First-principles data

- TaNb6Al [Cmmm]: DFT-r2SCAN average volume per atom 17.7 Å^3/atom
- Cu2BeGeSe4 [I-42m]: DFT-r2SCAN average volume per atom 20.3 Å^3/atom
- Rh$_{2}$PdSn$_{4}$ [No. 166]: DFT-r2SCAN average volume per atom 20.4 Å^3/atom
- HfTiCoIr [No. 216]: DFT-r2SCAN average volume per atom 15.6 Å^3/atom